DFT results

Within hybrid DFT (HSE06), a Si dangling bond back-bonded to three Si atoms near the HfSiO4/Si(001) interface (0.5 Å into the Si from interface 2, the lower (001) face of Si against HfSiO4, total charge -1, reaction: Si-H + H in a bond of the channel → bare Si + H2) (remark: one path at one site in one model; the bonds that change differ from those named; this method missed its lab check) is found to have an energy of the initial state relative to the neutral dangling bond alone, H2 in the gas and an electron at the conduction edge of Si of -0.38 eV, an energy of the transition state relative to the neutral dangling bond alone, H2 in the gas and an electron at the conduction edge of Si of 0.96 eV and an energy of the final state relative to the neutral dangling bond alone, H2 in the gas and an electron at the conduction edge of Si of -0.04 eV.